First-principles data

According to r2SCAN, for one domain at 0 K, Li2CaSiO4 in #121 has an abs(d33) of 0.0 pC/N. According to r2SCAN, for one domain at 0 K, NaH3F4 in #155 has an abs(d33) of 0.0 pC/N. According to r2SCAN, for one domain at 0 K, Li2ZnTiO4 in I-4 has an abs(d33) of 0.0 pC/N. According to r2SCAN+rVV10, for one domain at 0 K, BaZn2Cl6 in P2 has an abs(d33) of 0.0 pC/N.